{"compound": "Al2SeS", "space_group": "#11", "system": "at the lattice parameters of Ga2SeS", "method": "r2SCANh", "calculated minimum direct band gap [eV]": 2.742}
{"compound": "Ni6FeHf", "space_group": "#123", "system": "ε_[001] = +2%, uniaxial", "method": "AM05", "calculated VBM–CBM gap [eV]": 0.0}
{"compound": "Bi4In2CaBa", "space_group": "#74", "method": "r²SCAN", "formation energy [eV atom⁻¹]": -0.5}
{"compound": "Co2MnGe", "space_group": "#225", "system": "biaxial ε_∥ = +1.5%, (001) plane", "method": "PBEsol", "m_L (most magnetic element) [Bohr magnetons]": 0.015, "strain-induced change in total energy [meV atom⁻¹]": 4.176, "mean in-plane stress σ_∥ (positive = tensile) [GPa]": 3.974}
{"compound": "La5SbBi4", "space_group": "#87", "method": "MACE-MPA-0 (machine-learned potential)", "formation energy [eV atom⁻¹]": -1.1}
{"compound": "MgPd4Au4", "space_group": "I4/mmm", "method": "r²SCAN", "formation energy [eV atom⁻¹]": -0.3}
{"compound": "Ni2FeAlC", "space_group": "#123", "method": "PET-OMat-S (machine-learned potential)", "frequency of the lowest Γ-point optical mode (negative values denote imaginary frequencies) [cm-1]": 118.2}
{"compound": "Ga8Ni3CoSc4", "space_group": "#8", "method": "r2SCAN+rVV10", "formation energy [eV atom⁻¹]": -0.7}